Calculated properties

Crystal; Symmetry; Case; Method; Remark; Energy of formation [eV]
Y8P3Se4S; R-3m; neutral native P interstitial (P_i), relative to the pure elements, supercell of 32 atoms; HSE06; doubtful: it includes the strain energy of another functional's geometry; 2.00
CaH4SeO6; C2/c; neutral O-site vacancy (V_O) (next to 2 H), relative to the pure elements, supercell of 24 atoms; WC; doubtful: it includes the strain energy of another functional's geometry; 3.55
PtCu3Al3; R3m; neutral Al-site vacancy (V_Al) (next to 6 Al and 6 Cu), relative to the pure elements, supercell of 28 atoms; vdW-DF2; doubtful: it includes the strain energy of another functional's geometry; 0.50
SiGe; P3m1; neutral Ge antisite on the Si site (Ge_Si), 36-atom host supercell, Si-rich regime; optB88-vdW; doubtful: it includes the strain energy of another functional's geometry; -0.05
InAl3P2As2; P1; neutral P antisite on the Al site (P_Al) (site 3 of 3), relative to the pure elements, supercell of 32 atoms; SevenNet-l3i5 (machine-learned potential); -; 2.33
YAg5; F-43m; neutral Ag antisite on the Y site (Ag_Y), 24-atom host supercell, Ag-rich regime; r2SCAN; -; 1.06
BaPd2Bi3; R-3m; neutral Pd vacancy (next to 6 Bi), 24-atom cell, from the pure elements; PET-OMAD-S (machine-learned potential); -; 1.35
HgZn2SSe2; P3m1; neutral S antisite on the Se site (S_Se) (next to 3 Hg and 1 Zn), relative to the pure elements, supercell of 24 atoms; vdW-DF3-opt2; doubtful: it includes the strain energy of another functional's geometry; -0.28
V2TiMoS8; Pmm2; neutral Mo antisite on the vanadium site (Mo_V) (site 1 of 2), relative to the pure elements, supercell of 24 atoms; SevenNet-l3i5 (machine-learned potential); doubtful: it includes the strain energy of another functional's geometry; 0.08
RbCd4P2As; R-3m; neutral P vacancy, 32-atom cell, from the pure elements; PBEsol; -; 1.44
W2Mo2GeSi7; P4mm; neutral Ge-site vacancy (V_Ge), relative to the pure elements, supercell of 48 atoms; PET-OMat-S (machine-learned potential); -; 1.45
RuCu2Al3; P4/mmm; neutral Ru vacancy, 24-atom cell, from the pure elements; PET-MAD-S 1.6 (machine-learned potential); -; 1.94
LaFeCoB2; I-4m2; neutral La-site vacancy (V_La), relative to the pure elements, supercell of 25 atoms; PBEsol; -; 4.14
HfZrGa6; P4/mmm; neutral Ga-site vacancy (V_Ga) (next to 8 Ga and 4 Hf), relative to the pure elements, supercell of 32 atoms; HSE06; doubtful: it includes the strain energy of another functional's geometry; 0.14
LaSnSe; I4/mmm; neutral Sn vacancy, 30-atom cell, from the pure elements; rev-vdW-DF2; doubtful: it includes the strain energy of another functional's geometry; 0.91
beta-KP2SbSe6; P21; neutral Se antisite on the Sb site (Se_Sb), relative to the pure elements, supercell of 40 atoms; PBEsol; -; 1.84